Q: What does HSE06 give for interstitial Fe in α-quartz SiO2 in P3221 (charge +1, spin 3/2, about C2 symmetry, nucleus: Si with 4 O at 1.60 to 1.65 Å, 2.94 Å from the atom with the most spin, mean of 2 alike) (remark: the isotropic part lacks core polarization)?
A: The ²⁹Si a<sub>iso</sub> is -0.47 MHz and the anisotropic HF interaction constant b for ²⁹Si (defined by A∥ = a + 2b) is -0.57 MHz.

Task: estimate the r2SCAN+rVV10 result for an unsupported (111) nanosheet comprising 10 cationic layers of m-ZrO<sub>2</sub> (P21/c) (uncovered surfaces) (remark: not checked against measurements).
Answer: E<sub>surf</sub> (mean of both faces) 1.56 J/m2, excess energy over the monoclinic bulk crystal (space group P21/c) 241.3 meV per cation and absolute value of the vacuum-level discontinuity across the film 0.00 eV

Q: What does r2SCAN+rVV10 give for a full inhibitor layer of acetylacetone (enol) (bound by Hacac → C5H7O2* + ½ H2) on bare W(110) (1.48 nm² cell, 2.7 molecules per nm²) (remark: this form may be reached only by further steps)?
A: The mean C-W bond length to the surface is 2.34 Å, the mean O-W bond length to the surface is 2.16 Å, the average Bader partial charge of the largest surface-bound fragment of a molecule is -1.91 e and the dipole moment change per cell with respect to the uninhibited surface (positive end outward = positive) is 1.28 e Å.

Q: What does r2SCAN on HSE06 geometries give for N at an interstitial site (N<sub>i</sub>) in diamond cubic elemental silicon (q = 0, S = 1/2, approximate Cs symmetry)?
A: The spin population summed over all N atoms is 0.02 electrons and the spin population summed over all Si atoms is 0.98 electrons.

Q: What does LDA on PBEsol geometries give for randomly distributed Si_Ir substitutional defects in Ir (iridium) in Fm-3m (defect-to-lattice-site ratio 12.0:100)?
A: The density of states at the Fermi level is 0.83 states/(eV atom).

Q: What does HSE06 give for vacancy-compensated Fe-doped ZrO<sub>2</sub> (monoclinic, P21/c) with 18.8% Fe on cation sites and 4.69% vacancies on O sites (zero stress, one Zr<sub>26</sub>Fe<sub>6</sub>O<sub>61</sub> special quasirandom structure (SQS)) (remark: not checked against measurements; an electronic state is unsure)?
A: The calculated energy gap (counting any defect levels) is 3.39 eV.

Q: What does r2SCAN ΔSCF on r2SCAN+rVV10 geometries give for a W atom (in F5W; bonded to 5 F, and to O of the surface) of reacted WF6 (split into F5OW (with O from the slab, on Hf) and F (on Hf)) on bare monoclinic HfO2(001) (coverage 0.95 per nm²) (remark: its lab check passed, but had no case like this; the surface is metastable, as it has a lower form; its calibration, in a metal, may not carry over; other products may be lower; less sure, as electrons probably drifted into a level that the hole pulls down; functionals disagree widely; less sure for a transition metal in a compound)?
A: The W 4f7/2 binding energy (referenced to the vacuum level of the adsorbate-free surface, calibrated to one measured line) is 42.87 eV.

Task: estimate the r2SCAN-D4//ωB97X-D3(BJ) result for the gas-phase dissociative electron attachment e⁻ + AsCl2(OtBu) → AsCl2 + OtBu⁻ (remark: not checked against measurements).
Answer: 0 K thermochemical limit for the reaction 1.23 eV

Task: estimate the ωB97X-D3(BJ) result for the transition structure for gas-phase silyl-group transfer between TiCl<sub>4</sub> and SiHCl<sub>3</sub> to form Ti(SiCl<sub>3</sub>)Cl<sub>3</sub> and HCl (S = 0 pathway).
Answer: bond-forming H···Cl distance 1.44 Å and Mayer bond order between the bond-forming H and Cl atoms 0.54

Q: What does rev-vdW-DF2 give for H<sub>2</sub>O adsorbed on the Mo (110) facet?
A: The ΔZPE_ads is 0.07 eV, the net Bader charge of the adsorbate is -0.02 e, the work-function difference between the surface with and without the adsorbate, one adsorbate per 1.12 nm² is -0.47 eV and the highest-frequency harmonic mode of the adsorbate is 3614 1/cm.

Task: estimate the LC-ωPBE-D3(BJ)/SMD//B3LYP-D4 result for the aqueous reaction Si(CH3)3(OSi(CH3)3) + H2O → Si(OH)(CH3)3 + Si(OH)(CH3)3 (purely implicit solvation in pure water, undissociated molecules at 1 M) (remark: checked against only a few measurements).
Answer: ΔG of reaction (25 °C) 9.1 kJ mol⁻¹

Q: What does a collision-limit estimate on CCSD(T)//PBE0-D3(BJ) give for the gas-phase reaction [Zn(NCO)2]2 → 2 Zn(NCO)2 (remark: not checked against measurements)?
A: The upper bound on log10(k∞/s⁻¹) at 200 °C is 5.1, the upper bound on log10(k∞/s⁻¹) at 300 °C is 7.5 and the upper bound on log10(k∞/s⁻¹) at 400 °C is 9.2.

Task: estimate the HSE06 ΔSCF result for an O atom (bonded to 2 Si at 1.60 to 1.62 Å with an angle of 166°; 0.9 Å into the amorphous SiO2 from the interface at the Si face (0001) of 4H-SiC) in a stack of SiO<sub>2</sub>/4H-SiC structure with polar interfaces (remark: atoms' shifts narrowly missed their lab check; one small model of the interface).
Answer: O 1s binding energy shift relative to the average inside the amorphous SiO<sub>2</sub> -0.59 eV

Q: What does r2SCAN+rVV10 give for the reaction PH3(g) → PH2* + H* (dissociative adsorption) at the two atoms of one dimer (bare Si and bare Si) on clean Si(001)-2×1 with a single Ge atom at the nearest non-bonded equivalent surface site (surface cell area 2.36 nm²)?
A: The bond distance of the new P-Si bond in the product state is 2.27 Å and the bond distance of the new H-Si bond in the product state is 1.49 Å.

Task: estimate the ωB97M(2)//PBE0-D3(BJ) result for the gas-phase reaction Nb(CH3)3Cl2 → Nb(CH3)2Cl2 + CH3 (remark: not checked against measurements).
Answer: enthalpy change for the reaction at 298 K 199.1 kJ mol⁻¹

Task: estimate the RPBE//r2SCAN+rVV10 result for the etch step *TiF + HF(g) → *TiF-F + H (on 1 O) (HF splitting its H-F bond; once the site has reacted with 1 HF) on pristine (101) facet of anatase TiO<sub>2</sub> (surface unit cell of 1.16 nm²) (remark: not checked against measurements; other bonds change too).
Answer: energy change for the same dissociation on going from isolated reactants to the most stable product identified (whose bonding need not match the equation) 0.20 eV